## Ga10 La2 Pd1, (101) slab, around 13 Å in thickness, indices relative to the ordered structure's axes, outermost Ga exchanged for In
PBEsol results
work function: 4.0 eV

## IrPt3Ni3 (R-3), (10-11) surface, 11.0 Å film
r²SCAN+rVV10 results
work function: 5.3 eV

## D019 Fe3Ga (P6_3/mmc), (10-10) surface, 4.4-Å-thick slab
HSE06 results
work function: 4.6 eV

## Ge1 Si1 Ta4, (101) slab, around 8 angstroms thick, outermost germanium swapped out for lead
HSE12s+SOC results
work function: 4.1 eV